Computed values

| crystal | space group | case | method | result |
|---|---|---|---|---|
| MnTiCl6 | R-3 | +3.38% shear strain between [11-20] and [0001] | DD-RSH-CAM | calculated band-gap energy 3.71 eV |
| tetragonal Sn2PbBaO6 | P4/mmm | - | HSE06@PBE | calculated E_g^dir 3.565 eV |
| orthorhombic PbNa2I4 | Imma | Imma order with 46% unlike pairs | GGA-PBEsol | volume per atom 37.7 A^3/atom |
| trigonal Lu2O | P-3m1 | - | GGA-PBEsol | density of states N(E) averaged over approximately E_F ± 0.2 eV 0.980 states/eV per atom; average Fermi velocity 3.079 10⁵ m/s; Voigt–Reuss–Hill shear modulus 52.77 GPa; polycrystalline Young's modulus (Hill) 134.4 GPa; elastic modulus C11 180.4 GPa; elastic modulus C12 45.67 GPa |